DFT results

According to r2SCAN, Al<sub>2</sub>Co<sub>2</sub>Ti [I4/mmm] (6 GPa) (remark: doubtful) has a lowest zone-center optical phonon frequency (negative if imaginary) of 176.0 cm⁻¹.

According to r2SCAN, CuAl2-type CuIn<sub>2</sub> [I4/mcm] has a V/N of 19.5 Å^3/atom.

According to PBEsol, CdZn2O3 [P63mc] (remark: doubtful: differences from other cells or methods may come from unequal k-meshes, smearings or other settings) has a mean phonon thermal conductivity κ<sub>ph</sub> at a temperature of 300 K of 10.80 W/(m·K), a phonon thermal conductivity perpendicular to the c-axis at 300 K of 12.65 W/(m·K), a κ<sub>L</sub>,c(300 K) of 7.114 W/(m·K) and an isotropic average of the lattice thermal conductivity tensor at 300 K in the absence of isotopic disorder of 11.40 W/(m·K).

At the r2SCAN+SOC level, B<sub>2</sub>Cu<sub>3</sub>Y [P6/mmm] shows a N(E) within ~0.2 eV of E<sub>F</sub> of 0.466 states/eV per atom.

According to r2SCAN-L, Ba<sub>2</sub>H<sub>2</sub>Se [I4/mmm] (remark: doubtful) has a hole conductivity effective mass (directional harmonic mean) of 3.046 m0.

At the r2SCAN+D3(BJ) level, ε-InSe [P-6m2] (+2.4% biaxial strain in the (0001) plane, other dimensions held) shows a strain-induced change in total energy of 9.299 meV atom⁻¹ and a mean in-plane stress σ<sub>∥</sub> (positive = tensile) of 2.041 GPa.

At the PBEsol level, NbPt2Zn3 [P4/mmm] (on the lattice of NbNi2Zn3) shows a ρ × λ parallel to the c axis of 17.82 10⁻¹⁶ Ω m².

According to r2SCAN, Cd<sub>4</sub>SnTe<sub>5</sub> [R3m] has an electron band mass of 0.18 m0.

At the r2SCAN level, Ca<sub>2</sub>PdRh [Fm-3m] (remark: doubtful: two programs disagree under PBEsol) shows a total EPC strength λ of 0.108.

According to r2SCAN, AlPdPt<sub>2</sub> [P4/mbm] has a V/N of 14.8 Å^3/atom.

According to MACE-MPA-0 (machine-learned potential), Ca3AgGa2 [P4/mmm] has a K<sub>0</sub> of 34 GPa.

At the r2SCAN+rVV10 level, SrAu2GeSn [Imm2] shows a formation energy of -0.52 eV per atom.

At the HSE06 level, scheelite-type LuVO4 [I41/a] (at 20 GPa) shows a lowest zone-center optical phonon frequency (negative if imaginary) of 127.4 cm⁻¹.

According to PBEsol+D3, AgAl<sub>2</sub>AuO<sub>4</sub> [P-6m2] (uniaxial ε_[0001] = +3%, ε<sub>⊥</sub> = 0) has a strain-induced change in total energy of 14.93 meV atom⁻¹ and a σ (uniaxial, tension positive) of 13.97 GPa.

According to OFR2, L12 AuPd<sub>3</sub> has a N(E) within ~0.2 eV of E<sub>F</sub> of 1.284 states/eV per atom.

At the r2SCAN+D3(BJ)-ATM level, AsInO<sub>4</sub> [C222<sub>1</sub>] (remark: doubtful) shows a hole conductivity effective mass (directional harmonic mean) of 4.604 m0.

At the HSE06+D3 level, Rh2Cl2I3Br [P1] shows a V/N of 29.2 Å^3/atom.

At the HSE06+D3(BJ) level, Sr2H4SeS3 [Cm] (-1% uniaxial strain along [001]) shows a V/N of 21.3 Å^3/atom.

At the PBEsol level, GaTiZr<sub>4</sub> [P4/mmm] shows an elastic modulus C<sub>33</sub> of 133.8 GPa, an elastic modulus C<sub>44</sub> of 47.51 GPa, a Voigt-Reuss-Hill Poisson ratio ν<sub>VRH</sub> of 0.351, an aggregate compressional wave velocity V<sub>P</sub> of 4.788 km s⁻¹, a speed of sound (shear waves, polycrystal) of 2.292 km s⁻¹ and a Debye characteristic temperature from elastic data of 282.5 K.

At the vdW-DF3-opt1 level, Pt<sub>2</sub>SSe<sub>5</sub>Ti [P3m1] shows a formation energy of -0.65 eV per atom.

According to HSE06, SnTe<sub>4</sub>Tl<sub>2</sub>Zn<sub>2</sub> [C2/m] has a V/N of 32.4 Å^3/atom.

According to WC, AlCsH<sub>2</sub> [Cmcm] has a hole conductivity effective mass (directional harmonic mean) of 0.297 m0.

According to PET-OMAD-S (machine-learned potential), Ba<sub>2</sub>O<sub>6</sub>SbTl [I4/m] (12 GPa) (remark: without LO-TO splitting) has a highest-frequency Γ mode without LO–TO splitting of 756 cm⁻¹.

According to HISS, SSe<sub>2</sub>Sn<sub>3</sub>Te<sub>3</sub> [P1] has a calculated E<sub>gap</sub> of 0.00 eV.

At the PBEsol level, WRuIr2 [Cmcm] shows a K<sub>0</sub> of 376 GPa.

According to PBEsol, CsF<sub>6</sub>NaSe [P312] ((0001) plane strained biaxially by -2%) has a strain-induced change in total energy of 1.958 meV atom⁻¹ and a mean in-plane stress σ<sub>∥</sub> (positive = tensile) of -0.787 GPa.

At the r2SCAN level, AgAl<sub>5</sub>Ti<sub>4</sub> [P4/mmm] shows a phonon-limited basal-plane resistivity at 300 K of 18.36 μΩ cm, a phonon-induced electrical resistivity in the c direction at 300 K of 46.38 μΩ cm, a total EPC strength λ of 0.369 and an electronic mean free path ℓ at 300 K of 5.610 nm.

At the r2SCAN level, MgS<sub>2</sub>Te<sub>2</sub>Zn<sub>3</sub> [C2] shows an average high-frequency dielectric constant of 6.132 and an orientationally averaged refractive index in the long-wavelength limit of 2.476.

According to PET-OMAD-S (machine-learned potential), Zr2InSn [P4/mmm] has a Voigt–Reuss–Hill shear modulus of 36.83 GPa, a VRH-averaged elastic modulus E of 98.70 GPa, an elastic modulus C<sub>11</sub> of 171.3 GPa, an elastic modulus C<sub>12</sub> of 61.14 GPa, an elastic modulus C<sub>13</sub> of 79.44 GPa and an elastic modulus C<sub>33</sub> of 143.0 GPa.

According to PBEsol, W2V4C5Si [P3m1] has a V/N of 10.2 Å^3/atom.

At the PBEsol level, Hf<sub>3</sub>Rh<sub>2</sub>Ta [P4/mmm] shows a N(E) within ~0.2 eV of E<sub>F</sub> of 0.653 states/eV per atom, a direction-averaged Drude plasma frequency of 4.689 eV, an intraband plasma energy for polarisation parallel to the basal plane of 5.481 eV, an ω<sub>p</sub> ∥ c of 2.419 eV, a mean ρ<sub>0</sub> × λ over crystal directions of 11.54 10⁻¹⁶ Ω m² and a ρ<sub>0λ</sub> within the basal plane of 8.459 10⁻¹⁶ Ω m².

According to PBEsol, C<sub>3</sub>HfZr<sub>2</sub> [Immm] has a V/N of 12.6 Å^3/atom.